First-principles data

r2SCAN+rVV10 gives cubic cesium rubidium calcium bromide (Cs4RbCa3Br12) (Im-3m) a real part of the dielectric function at 633 nm of 2.7 and an ε″(633 nm) of 0.01.

DFT (r2SCAN) gives tetragonal ordered Mg0.5Zn0.5Cu2Ga (P4/mmm) a real part of the dielectric function at 633 nm of 1.7 and an ε″(633 nm) of 26.

DFT (r2SCAN) predicts that tetragonal barium lanthanum tantalum nitride (BaLa2Ta2N6) (I4/mmm) has a real part of the dielectric function at 633 nm of 9.1 and an ε″(633 nm) of 2.7.

DFT (r2SCAN) predicts that tetragonal yttrium platinum indium silicide (Y2Pt3InSi4) (P-4m2) has a real part of the dielectric function at 633 nm of 3.5 and an ε″(633 nm) of 15.

DFT (r2SCAN) predicts that tetragonal VGa2Al intermetallic (I-4m2) has a real part of the dielectric function at 633 nm of 20 and an ε″(633 nm) of 22.

DFT (r2SCAN) gives monoclinic Sc6GaP2S3 (C2/m) a real part of the dielectric function at 633 nm of 1.9 and an ε″(633 nm) of 10.

DFT (r2SCAN) predicts that cubic SrMgAg4 intermetallic (F-43m) has a real part of the dielectric function at 633 nm of -14 and an ε″(633 nm) of 9.1.

DFT (r2SCAN) predicts that hexagonal CaPd2Sn intermetallic (P63/mmc) has a real part of the dielectric function at 633 nm of -3.2 and an ε″(633 nm) of 6.2.